Q: What does DD-r2SCANH give for AgC₄N₃ in Ima2, orthorhombic?
A: The calculated widest gap in the density of states around EF is 6.016 eV and the calculated energy separation between the highest filled and lowest empty states is 6.016 eV.

Q: What does r2SCAN+D3(BJ)-ATM give for Sn substituting for Al (site 3 of 3) in Ca2MgAu3Al4 in C222 (1 in 12)?
A: The ΔE_sub is -0.29 eV.